1. Y3NbO7 (yttrium niobium oxide) (Cmcm, no. 63): MACE-MPA-0+D3(BJ) (machine-learned potential) Debye temperature derived from elastic moduli 563.8 K
2. HfSn5C6 (hafnium tin carbide) (P31m, no. 157): DFT (PBEsol) (remark: doubtful) CBM effective mass 0.42 m_e